Q: What does transition-state theory on ωB97M-V//r2SCAN+rVV10 give for bis(acetylacetonato)dioxomolybdenum adsorbed on a full inhibitor layer of acetic acid (bound by AcOH + OH* → C2H3O2* + H2O; 5.4 per nm²) on amorphous Al2O3 with 7.2 OH/nm² (lateral cell area 1.11 nm², under 10 Pa of gas) (remark: not checked against measurements; crowded by its periodic images; one patch of a glass that a learned potential made; the reference layer relaxed to a lower form; the slab has a lower form; with estimated vibrations)?
A: The log10 of the fractional coverage of physisorbed or chemisorbed intact molecules in equilibrium with the gas at 250 °C, not counting reactions is -5.1.

Q: What does transition-state theory on rev-vdW-DF2//r2SCAN+rVV10 give for the reaction C5H7O2* + H2O → Hacac + OH* at a full inhibitor layer of acetylacetone (enol) (bound by Hacac → C5H7O2* + H*; 2.6 per nm²) on bare C54-TiSi2(001) (1.57 nm² cell, gas at 10 Pa) (remark: r2SCAN+rVV10 missed its lab check on layers' densities and losses; a structure isn't fully relaxed; includes a rearrangement of the surface; the slab has a lower form)?
A: The log10 of the site-normalized net reaction rate in s⁻¹ at 150 °C, with competing channels neglected is -8.6, the log10 of the site-normalized net reaction rate in s⁻¹ at 250 °C, with competing channels neglected is -5.7, the log10 of the site-normalized net reaction rate in s⁻¹ at 350 °C, with competing channels neglected is -3.7 and the log10 of the site-normalized net reaction rate in s⁻¹ at 450 °C, with competing channels neglected is -2.3.

Q: What does optB88-vdW//r2SCAN+rVV10 give for the reaction Ru(C6H6)(chd·H)* + H2 → RuH(C6H6)* + chd·H2 on amorphous WO3 with 4.1 OH per nm² (a model of tungsten's native oxide), carrying the product of O-H* + Ru(C6H6)(chd) → O-Ru(C6H6)(chd·H)* (1.46 nm² of surface per supercell) (remark: not checked against measurements; a lower path may exist; one patch of a glass that a learned potential made)?
A: The activation energy from the adsorbed state is 0.63 eV and the ETS relative to the separated reactants is 0.50 eV.

Q: What does transition-state theory on HSE06-D3(BJ)//r2SCAN+rVV10 give for the reaction Si-H* + Ru(PhEt)(Et-chd) → Si-Ru(PhEt)(Et-chd·H)* (Ru(PhEt)(Et-chd) = (1-ethyl-1,4-cyclohexadiene)(ethylbenzene)ruthenium) on α-cristobalite SiO2(101) with 4.9 Si-H per nm² (1.63 nm² cell, gas at 10 Pa) (remark: r2SCAN+rVV10 missed its lab check on sticking probabilities; a lower path may exist; the product can fall back, so it assumes a further step that takes 1 s; with estimated vibrations)?
A: The log10 of the site-normalized net reaction rate in s⁻¹ at 150 °C, with competing channels neglected is -12.0, the log10 of the site-normalized net reaction rate in s⁻¹ at 250 °C, with competing channels neglected is -9.9, the log10 of the site-normalized net reaction rate in s⁻¹ at 350 °C, with competing channels neglected is -9.1 and the log10 of the site-normalized net reaction rate in s⁻¹ at 450 °C, with competing channels neglected is -9.7.